Calculated properties

With HSE06@PBE, we obtain for the (11-20) facet of potassium platinum carbide (K2PtC2) [P-3m1, no. 164] (5.1 Å film) a calculated lowest direct bandgap of 1.762 eV.

With GGA-PBEsol, we obtain for the (010) ordered Ge0.5Si0.5O2 surface [Cmmm, no. 65] (9.2 Å film) a VBM depth below vacuum of 7.56 eV.

With PBE+U, we obtain for the (001) facet of hübnerite (MnWO4) (7.5 Å film) a VBM depth below vacuum of 6.05 eV.

Calculations on the (010) surface of GeSnO4 [Cmmm] (10.0 Å film) with GGA-PBEsol yield a CBM depth below vacuum of 6.80 eV.

With GGA-PBE, we obtain for the (110) surface of Li4BaN2 [I41/amd] (4.1 Å film) a CBM depth below vacuum of 2.04 eV.

With GGA-PBEsol, we obtain for the (11-20) surface of Be3ZnS2Te2 [R3m] (9.6 Å film) a VBM depth below vacuum of 5.41 eV.

With GGA-PBEsol, we obtain for zinc hafnium oxide (Zn2HfO4) [Fd-3m, no. 227] an effective mass of electrons of 0.33 m₀.

With GGA-PBE, we obtain for the (100) facet of tin antimonide (SnSb) [I-4m2, no. 119] (9.1 Å film) an average nearest-neighbor distance of 3.027 Å, a z_max − z_min of the slab's atomic positions of 5.975 Å and a shortest interatomic distance of 3.017 Å.

With r2SCAN meta-GGA, we obtain for a Ga_Zn center (next to 1 S and 3 Te) in Mg2Zn4S3Te3 [Cm, no. 8] (1 in 12) a ΔE_sub of 1.54 eV.

With PET-OMat-S+D3(BJ) (machine-learned potential), we obtain for Sb4SSeTe4 [C2/m] an average volume per atom of 29.5 Å3/atom.

Calculations on C substituting for N (site 6 of 8) in GeSi5N8 [Pm] (1 in 16) with r2SCAN meta-GGA (remark: doubtful: it includes the strain energy of another functional's geometry) yield a ΔE_sub of 3.56 eV.

Calculations on the (110) facet of lanthanum aluminum germanide (LaAlGe) [I4_1md, no. 109] (6.2 Å film) with GGA-PBE yield a surface energy σ of 0.93 J/m^2.